First-principles data

Q: What does LAK on r2SCAN geometries give for an O atom (bonded to 2 In and 1 Ga; 2.68 Å from the defect) at an O vacancy with one H 4.2 Å away (charge -1; as H on metal; the missing O was bonded to 1 In and 2 Ga; the metals nearest to the vacant site are Zn at 1.7 Å, In at 1.8 Å, In at 2.3 Å, In at 2.4 Å and Ga at 3.5 Å) in amorphous In-Ga-Zn oxide (In:Ga:Zn = 4:1:1) (remark: such values missed their lab check; a learned potential made the glass; metals trap two of the electrons, and in HSE06 such forms are almost never as stable as charge +1)?
A: The C_Q(¹⁷O) is 5.03 MHz.